Simulation summary

Crystal; Space group; Method; Result
SSiTe; I2_12_12_1, orthorhombic; LDA; harmonic average of the effective mass of holes over crystal directions 0.727 m_e
O4PtTi; I4_1md, tetragonal; PBEsol+SOC; harmonic average of the effective mass of holes over crystal directions 1.566 m_e
ordered K1.5Rb0.5PdH2; Amm2, orthorhombic; PBEsol; "harmonic average of the effective mass of holes over crystal directions 1.243 m_e; shear modulus (VRH average) 9.81 GPa; isotropic Young's modulus in the Voigt–Reuss–Hill (VRH) scheme 24.92 GPa; frequency of the highest optical mode at Γ in the computed cell 1712 cm^-1; excess enthalpy over a mechanical mixture of I4/mmm Rb2PdH2 and I4/mmm K2PdH2 3.588 meV per atom; ν (Hill average) 0.270"
As2O5Zr; Cmc2_1, orthorhombic; r2SCAN+D3(BJ); harmonic average of the effective mass of holes over crystal directions 1.778 m_e